First-principles data

compound & symmetry & functional & bulk modulus B [GPa] \\
\hline
Al2In2AsSb3 & C2 & PBEsol & 51 \\